Computed values

SrY4Se5 (R-3m) was studied in PET-OMAD-S (machine-learned potential), where its bulk modulus K equals 73 GPa.
The (010) surface of PtPd5GeSi2 (Amm2) (5.6 Å film) was studied in HSE06, where its average DOS within approximately ±0.2 eV of the Fermi level equals 0.150 states/eV per atom.
Within HSE06, the neutral point defect H_{i} in LaCoNi (P-6m2) (24-atom supercell, elemental reference states) (remark: doubtful: it includes the strain energy of another functional's geometry) is found to have a defect formation enthalpy ΔHf of -0.35 eV.
Sn substituting for Zn in Y4Au3Zn (P4/mmm) (1 in 4) was studied in GGA-PBEsol, where its average DOS within approximately ±0.4 eV of the Fermi level equals 0.724 states/eV per atom.
Within GGA-PBEsol, FrAu2As (P21/m) is found to have a lattice parameter a of 4.730 Å, a b-axis lattice constant of 7.579 Å and a c of 7.747 Å.
Within r²SCAN, the (010) HfNbTi2C4 surface (Cm) (film thickness 6.3 Å) is found to have a WF of 3.40 eV.
A (001) slab of EuCrO3 (thickness ≈ 8 Å, S substituted for the outermost O) was studied in HSE06, where its calculated bandgap equals 0.16 eV.
Within GGA-PBEsol, CoV2S4 (C2/m) is found to have a volume per atom of 13.7 Å³ per atom.
The neutral point defect v_{Ga} in ScHfPd4Ga2 (P-6m2) (32-atom supercell, elemental reference states) was studied in GGA-PBEsol, where its defect formation enthalpy ΔHf equals 2.38 eV.
Within r²SCAN, the point defect Au_{Pd} (9-fold site) in BaPd5Ga2 (Immm) (site fraction 1/20) is found to have an average DOS within approximately ±0.4 eV of the Fermi level of 0.330 states/eV per atom.
Within LDA, the (100) ZrS surface (P4/nmm) (film thickness 5.4 Å) (remark: doubtful: the cell's symmetry or starting geometry may have kept it from a lower structure) is found to have a WF of 3.44 eV.
Within PBEsol+SOC, the neutral point defect H_{i} in RbScS2O8 (P-3) (calculated in a cell of 36 atoms) is found to have a net spin magnetization integrated over the cell of 1 Bohr magnetons and a maximum absolute site-resolved orbital moment m_orb of 0.000 Bohr magnetons.